Calculated properties

Task: estimate the PET-MAD-S 1.6 (machine-learned potential) result for monoclinic Cs₄SiCN₄ (space group C2/m).
Answer: volume 27 Å³/atom

Task: estimate the AM05 result for tetragonal TaW₃ (space group P4/mmm).
Answer: volume 16 Å³/atom